When the CaCdS2O8 (0 1 0) surface (space group Amm2) (6.9 Å film) is calculated with vdW-DF2, the electron affinity χ is 4.04 eV.
When Au3AgIn (space group P3m1) is calculated with PET-MAD-S 1.6 (machine-learned potential), the C11 is 88.49 GPa, the C12 is 100.1 GPa, the C13 is 67.33 GPa, the C33 is 132.8 GPa and the C44 is 9.76 GPa.
We ran GFN1-xTB (tight binding) on Si5GeC4 (space group Cm) (remark: doubtful: it relaxed to a cell whose proportions differ from the given one's by over 8%) and found that its density of states within about 0.4 eV of the Fermi energy is 0.151 states/eV per atom, its ω_max(Γ) of the simulation cell is 933.2 cm^-1 and its ΔE_mix vs. Cm Si3C2 and Cm Ge3C2 is 34.98 meV per atom.
We ran r²SCAN on the CdHg2Te3 (11-20) surface (space group P3m1) (4.6 Å film) and found that its calculated min. direct gap is 1.772 eV.
When the W3Mo (0 1 0) surface (space group Cmmm) (4.5 Å film) is calculated with PBE (remark: doubtful: it includes the strain energy of another functional's geometry), the specific surface energy is 3.02 J/m².
When the neutral silicon vacancy (site 6 of 9) in GeSi9 (space group R3m) (40-atom cell, Si-rich) is calculated with r²SCAN (remark: doubtful: it includes the strain energy of another functional's geometry), the defect formation enthalpy ΔHf is 3.81 eV.
When a silicon atom occupying an aluminum lattice site in GaAlO3 (space group R3c) (1 in 8) is calculated with PBEsol, the energy of substitution is 3.43 eV.
We ran GFN1-xTB (tight binding) on the neutral molybdenum vacancy in WMo2TiSe8 (space group P-6m2) (36-atom cell) and found that its density of states within about 0.4 eV of the Fermi energy is 0.561 states/eV per atom.
When the (100) surface of Cd5SSe4 (space group Imm2) (6.5 Å film) is calculated with r²SCAN, the specific surface energy is 0.41 J/m².
When the Zintl phase sodium thallide (0 0 1) surface (7.5 Å film) is calculated with PBEsol, the work function Φ is 3.08 eV.
When the MnFe3 (11-20) surface (space group R-3m) (3.6 Å film) is calculated with PBEsol (remark: doubtful), the density of states within about 0.2 eV of the Fermi energy is 2.358 states/eV per atom.
When a sheet of Sn2S2SeTe is calculated with PBE (remark: doubtful), the work function Φ is 5.05 eV.